| formula | case | method | remark | result |
|---|---|---|---|---|
| corundum (aluminium oxide) | germanium–silicon defect pair (GeAl–SiAl), in the q = -2 charge state | r²SCAN | such values missed their lab check, which had only other elements | initial-state Al 2p BE shift vs. pristine bulk (one atom, 3.2 Å from defect center) -0.83 eV; initial-state Al 2p BE shift vs. pristine bulk (one atom, 4.4 Å from defect center) -0.20 eV; ΔEB(Al 2p) relative to the perfect crystal (initial state, mean of 2 atoms 4.6 Å from the defect centre) -0.90 eV; ΔEB(Al 2p) relative to the perfect crystal (initial state, mean of 3 atoms 5.0 Å from the defect centre) -0.90 eV |
| aluminium nitride (AlN) | sulfur–vacancy defect pair (SN–VAl), in the q = -2 charge state | r²SCAN | such values missed their lab check, which had only other elements | initial-state Al 2p core-level binding-energy shift relative to the perfect crystal (single atom 2.6 Å from the defect center, lower value of the 2 inequivalent sites at that distance) -0.58 eV; initial-state Al 2p core-level shift (CLS, binding-energy scale) from pristine bulk for one atom in the shell 2.6 Å from the defect center, higher in value of the shell's 2 site classes -0.50 eV; initial-state Al 2p BE shift vs. pristine bulk (one atom, 2.7 Å from defect center) -0.56 eV; initial-state Al 2p BE shift vs. pristine bulk (one atom, 2.9 Å from defect center) -1.02 eV; ΔEB(Al 2p) relative to the perfect crystal (initial state, mean of 4 atoms 3.2 Å from the defect centre) -1.31 eV; ΔEB(Al 2p) relative to the perfect crystal (initial state, mean of 2 atoms 3.5 Å from the defect centre) -1.17 eV |